DFT results

When a Ga atom (bonded to 4 O at 1.82 to 1.90 Å) in a-InGaZnO4 (cooling rate 270 K/ps) (pristine structure from quench run 1) is calculated with r2SCAN with semicore states (remark: such values missed their lab check; a learned potential made the glass), the ⁷¹Ga C_Q is 16.7 MHz.